Q: What does r²SCAN give for Sn2Mg (I4_1/amd)?
A: The theoretical density is 5.83 g/cm³, the energy above the convex hull of competing phases is 160 meV per atom, the cohesive energy is 2.71 eV atom⁻¹ and the total DOS at the Fermi energy is 0.45 per eV per atom.